Calculated properties

Task: estimate the r2SCAN+rVV10//rev-vdW-DF2 result for the reaction HfHCpN* → HfHN* + (Cp)* on Hf/N-terminated HfN(100) (remark: this method puts whole depositions too far uphill).
Answer: reaction energy for separately adsorbed reactants and products 0.88 eV

Q: What does HISS give for C_O point defect close to the interface of amorphous SiO₂ on amorphous InGaZnO₄ (z = 2.5 Å into amorphous InGaZnO₄, with z = 0 at interface 2) (remark: one site in one model; the glass itself may hold the carrier; includes a wider rearrangement of the stack; an unsure charge correction; the same calculation in HSE06 missed its lab check)?
A: The E_t − E_v (+6/+4), a-InGaZnO₄ is 2.78 eV.